Calculated properties

pristine (100) surface of TiN, reaction CHO2* → CHO* + O* at a full inhibitor layer of HCOOH (bound by HCOOH → CHO2* + ½ H2; 5.6 per nm²), in-plane cell area 1.78 nm²; r2SCAN+rVV10; Bader charge of the reacting Ti atom at the transition state: 1.90 e; Bader charge of the reacting C atom at the transition state: 0.72 e; Bader charge of the reacting O atom at the transition state: -0.90 e